Simulation summary

r2SCAN+rVV10 run on RhCoP (space group P4/nmm, #129), (100) face, 8.7 Å film finished: surface energy per unit area = 2.53 J/m2
AM05 run on Mg2Rh5B4 (space group Fmmm, #69), point defect N_B, 8.33% N finished: density of electronic states g(E) within roughly 0.4 eV on either side of the Fermi level = 0.217 states/eV per atom
PBEsol run on AgCu4Zn8 (space group C2/m), Au substituting for Zn (12-fold site), 1 in 16 finished: density of electronic states g(E) within roughly 0.4 eV on either side of the Fermi level = 0.237 states/eV per atom
r²SCAN run on Ga2Se2Te (space group I41md, #109), point defect Bi_Te, 1 in 6 finished: total magnetic moment per cell = 1 Bohr magnetons, largest atomic spin magnetic moment = 0.363 Bohr magnetons
r2SCAN+D3(BJ) run on Zr3S4Se2 (space group P-3m1, #164), vanadium-for-Zr substitution (next to 6 S), 16.7% V finished: cell length a = 3.670 Å, unit-cell edge length c = 17.58 Å, average bond length at the dopant site (6 nearest neighbors) = 2.443 Å, per-atom volume change ΔV/V_0 = -3.698 %
HSE06 run on BaLaTe2 (space group P63/mmc, #194), point defect La_i^{0}, 32-atom cell, from the pure elements (remark: doubtful: it includes the strain energy of another functional's geometry) finished: ΔE_f = 3.17 eV
r²SCAN run on Pt2Ni2Cu5Al (space group C2, #5) finished: ΔE_f = -0.21 eV atom⁻¹
PBEsol run on LiTiSi2O6 (space group C2/c), (001) surface, 9.9 Å film finished: surface energy per unit area = 1.43 J/m2
r²SCAN run on MgNi5 (space group Cmmm), (100) surface, 10.7 Å film finished: work function = 4.40 eV
PET-OMat-S (machine-learned potential) run on Ir2B3 (space group P63/mmc, #194), (10-10) face, 8.0 Å film finished: surface energy per unit area = 1.57 J/m2
PBEsol run on SrCa6Mg2 (space group P4/mmm, #123) finished: density of electronic states g(E) within roughly 0.4 eV on either side of the Fermi level = 1.125 states/eV per atom
mBEEF run on TaIr (space group P4/mmm) (remark: doubtful: it includes the strain energy of another functional's geometry) finished: ΔE_f = -0.62 eV atom⁻¹
LDA run on Ga2BAs3 (space group I-4m2, #119), (100) face, 3.8 Å film finished: calculated energy band gap = 1.07 eV
PBEsol run on Sc3O (space group P6322, #182), (11-20) face, 13.9 Å film finished: density of electronic states g(E) within roughly 0.2 eV on either side of the Fermi level = 1.327 states/eV per atom
HSE06@PBE run on SnSi3O8 (space group C2), neutral Si vacancy (site 1 of 2), 24-atom cell finished: calculated E_gap (HOMO-LUMO) = 2.160 eV, total magnetic moment per cell = 4 Bohr magnetons, largest atomic spin magnetic moment = 0.559 Bohr magnetons
PBEsol run on Pd3CuSe6 (space group R3, #146), point defect Ni_Pd (site 1 of 3), 1 in 12 finished: density of electronic states g(E) within roughly 0.4 eV on either side of the Fermi level = 0.443 states/eV per atom
LAK run on Ti6Ru7Al16 (space group Fm-3m), neutral Al vacancy (13-fold site), 29-atom cell, from the pure elements (remark: doubtful: it includes the strain energy of another functional's geometry) finished: ΔE_f = 3.00 eV
PBEsol run on Rh3Al (space group P4/mbm, #127), point defect Co_Rh (12-fold site), 1 in 24 finished: density of electronic states g(E) within roughly 0.4 eV on either side of the Fermi level = 0.890 states/eV per atom, spin polarisation of the electronic states near the Fermi level = -4.35 %, total magnetic moment per cell = 0.912 Bohr magnetons, largest atomic spin magnetic moment = 0.977 Bohr magnetons
optPBE-vdW run on CrMn2Co (space group P4/mmm), (110) surface, 4.0 Å film (remark: doubtful) finished: work function = 4.83 eV
r²SCAN run on ordered Mg0.25Cd0.5Zn0.25Te (space group P1, #1), point defect In_Mg, 1 in 4 finished: cell length a = 6.472 Å, unit-cell parameter b = 7.917 Å, unit-cell edge length c = 12.03 Å, average bond length at the dopant site (4 nearest neighbors) = 2.945 Å, per-atom volume change ΔV/V_0 = 1.536 %
LC-ωPBE run on ordered Cs0.5Rb0.5NaSe0.5S0.5 (space group Imm2, #44) (remark: doubtful: it includes the strain energy of another functional's geometry) finished: mixing energy relative to CsRbNa2S2 and CsRbNa2Se2 in the P4mm structure = 3.967 meV atom⁻¹
MS-B86bl run on NaLiZnTe2 (space group P3m1, #156), (11-20) face, 13.3 Å film finished: calculated lowest direct band-gap energy E_dir = 1.882 eV
HSE06 run on ordered In2.5Ga0.5N2As (space group Cm, #8), point defect V_In^{0} (site 2 of 5), 24-atom cell, from the pure elements (remark: doubtful: it includes the strain energy of another functional's geometry) finished: ΔE_f = 4.41 eV
r²SCAN run on TaMoS3Se (space group R3m, #160), point defect V_Se^{0}, 24-atom cell, from the pure elements (remark: doubtful: it includes the strain energy of another functional's geometry) finished: ΔE_f = 2.96 eV
r2SCAN+SOC run on Ir3NiSi2 (space group P-4m2, #115), point defect Ge_Si, 1 in 8 finished: density of electronic states g(E) within roughly 0.4 eV on either side of the Fermi level = 0.592 states/eV per atom
r2SCAN+rVV10 run on NiAlGe (space group F-43m, #216) finished: density of electronic states g(E) within roughly 0.2 eV on either side of the Fermi level = 0.328 states/eV per atom, mean carrier speed at the Fermi energy = 9.238 10⁵ m/s
HSE06 run on LaPtGeSi (space group P21/m, #11), (010) face, 13.0 Å film finished: work function = 3.91 eV
r2SCAN+rVV10 run on Ru2RhCo3Al6 (space group Pm, #6), point defect Al_Ru^{0} (site 1 of 2), 36-atom cell, from the pure elements (remark: doubtful: it includes the strain energy of another functional's geometry) finished: ΔE_f = 1.40 eV
SOGGA run on Ba2LaRuS6 (space group Fm-3m) (remark: not the ground state; doubtful: it includes the strain energy of another functional's geometry) finished: ΔE_f = -1.28 eV atom⁻¹
PBEsol run on Ti4CoZn3 (space group P4/mmm), neutral Co vacancy, 32-atom cell finished: density of electronic states g(E) within roughly 0.4 eV on either side of the Fermi level = 0.948 states/eV per atom
r²SCAN run on m-lanthanum orthoniobate, (110) face, 14.6 Å film finished: surface energy per unit area = 1.06 J/m2
BEEF-vdW run on Sc4Pt2Ag (space group R-3m, #166) finished: density of electronic states g(E) within roughly 0.2 eV on either side of the Fermi level = 0.860 states/eV per atom